Calculated properties

freestanding Hf0.5Zr0.5O2 membrane with (010) faces and 6 cation layers, derived from the centrosymmetric Pbcn polymorph, 4.9 x 5.7 x 5.2 Å reference cell for hkl, interleaved Hf and Zr planes, top and bottom surfaces each with 1 H2O adsorbed per 26 Å² cell
functional: r2SCAN on r2SCAN+rVV10 geometries
remark: not checked against measurements; it may have no barrier to the lower form; sensitive to the arrangement of H; only metastable
magnitude of the difference between its faces' vacuum levels: 0.39 eV

freestanding (010)-oriented ZrO2 thin film 6 cation layers thick, cut from the ferroelectric orthorhombic Pca2_1 phase, P ∥ c, 2 × (O → NH) per face, 27 Å² cell
functional: PBEsol on r2SCAN+rVV10 geometries
remark: not checked against measurements; sensitive to the arrangement of H
magnitude of the difference between its faces' vacuum levels: 0.00 eV

vacuum-separated HfO2 (011) slab containing 8 cation layers and constructed from the monoclinic structure (space group P21/c), 1 NH3(ads) per side per cell, cell area 37 Å²
functional: r2SCAN+rVV10
remark: not checked against measurements; sensitive to the arrangement of H
magnitude of the difference between its faces' vacuum levels: 0.01 eV
change in ionisation energy from the bare film (from the bulk band edge, mean of both faces): -0.20 eV

free-standing α-Al2O3 in the corundum structure (R-3c, (11-20) slab, thickness = 6 cation layers), reference cell for hkl: 4.8 × 4.8 × 13.0 Å, adsorbate loading per face: 2 H2O per 36 Å²
functional: PBEsol on r2SCAN+rVV10 geometries
remark: not checked against measurements; sensitive to the arrangement of H
magnitude of the difference between its faces' vacuum levels: 0.00 eV

6-cation-layer rutile (P42/mnm) TiO2(101) slab in vacuum, (2×1) cell, 5 HF(ads)/50 Å² on each side
functional: PBEsol on r2SCAN+rVV10 geometries
remark: not checked against measurements; some molecules are loosely bound and turn easily; sensitive to the arrangement of H
magnitude of the difference between its faces' vacuum levels: 0.00 eV